- Zr2PdSi2 (space group #71), (100)-oriented surface, slab thickness = 5.7 Å: HISS work function 3.8 eV
- Hf4AlGe7 (space group #5), neutral hafnium-on-aluminum antisite defect, calculated in a cell of 48 atoms: hybrid DFT (HSE06) mean density of states in a window of roughly ±0.4 eV centred on EF 0.223 states/eV per atom
- Hf2ZrNi4Sb4 (space group #121), neutral antimony self-interstitial, relative to the pure elements, supercell of 33 atoms: hybrid DFT (HSE06) (remark: doubtful: it includes the strain energy of another functional's geometry) E_f 2.1 eV
- Cu5Au3In (space group #44): DFT (r2SCAN) bulk modulus B 140 GPa
- Y8CP3S4 (space group R-3m), Cl substituting for S (site 1 of 2), 1 in 8: DFT (PBEsol) mean density of states in a window of roughly ±0.4 eV centred on EF 0.295 states/eV per atom
- In4Al3As4Sb3 (space group Cm): DFT (r2SCAN) cell parameter a 7.497 Å, b lattice parameter 4.323 Å, c 25.02 Å
- V2Mo13 (space group #2), (100)-oriented surface, slab thickness = 10.2 Å: hybrid DFT (HSE06) mean density of states in a window of roughly ±0.2 eV centred on EF 0.494 states/eV per atom
- Sc2TiNi9 (space group #123), neutral boron interstitial, relative to the pure elements, supercell of 48 atoms: DFT (r2SCAN) E_f -2.2 eV
- RhAl8 (space group #139), (100)-oriented surface, slab thickness = 8.4 Å: WC mean density of states in a window of roughly ±0.2 eV centred on EF 0.396 states/eV per atom
- V2Pt2S3Se5 (space group #1): PBEsol+DMFT maximum long-time d-shell magnetic moment in the paramagnetic phase 1.097 μ_B, maximum short-time (τ = 0) d-shell moment 1.968 μ_B
- AlSbO4 (space group #30): DFT (r2SCAN) volume 10 Å^3/atom
- CaInO2Cl (space group #12), (100)-oriented surface, slab thickness = 16.2 Å: DFT (LDA) calculated bandgap 1.7 eV
- BaPdAg2Ga4 (space group #166), copper dopant on a palladium site, 1 out of 4: SG4 (remark: doubtful: it includes the strain energy of another functional's geometry) energy of substitution 1.2 eV
- Mg2Sc2Zr (space group #69): mBEEF calculated bandgap 0.0 eV
- In5N2AsSb2 (space group Cm), (010) surface, 8.0 Å film: r2SCAN+SOC (remark: doubtful: it includes the strain energy of another functional's geometry) specific surface energy 0.4 J/m2
- InCr3VTe8 (space group R3m), neutral Te vacancy (next to 3 Cr and 1 In), 26-atom cell: PBEsol+DMFT maximum long-time d-shell magnetic moment in the paramagnetic phase 3.618 μ_B, maximum short-time (τ = 0) d-shell moment 3.805 μ_B